When an O atom (bonded to 3 Al at 1.78 to 1.87 Å; 2.9 Å from the defect's centre; 2.3 Å into the amorphous Al2O3 from the interface) at a Ga dangling bond (backed by two As and one O) with added OH (charge 0; 0.2 Å into the amorphous Al2O3 from the interface) in a stack of Al2O3-covered, cation-terminated In0.5Ga0.5As(001) is calculated with HSE06 ΔSCF (remark: atoms' shifts narrowly missed their lab check; one small model of the interface; the alloy is an ordered stand-in), the O 1s CLS vs. the same atom with the defect absent is 0.15 eV. When an O atom (neighbours Ga at 1.81 Å (which has 4 O), Zn at 1.90 Å (4 O), Zn at 1.90 Å (4 O); 3.13 Å from the defect) at an O vacancy (charge +2; the missing O was bonded to 2 Ga and 2 Zn; nearest metals Ga at 2.1 Å, Zn at 2.2 Å, Ga at 2.4 Å, Ga at 3.5 Å and Zn at 3.5 Å) in amorphous Ga-Zn oxide (Ga:Zn = 2:1) is calculated with r2SCAN ΔSCF (remark: not checked against measurements; a learned potential made the glass; includes a lasting rearrangement of the glass; without the cell's charged background, about 0.2 eV higher per unit of positive charge), the O 1s core-level binding energy shift relative to the O average in the defect-free film is -0.49 eV.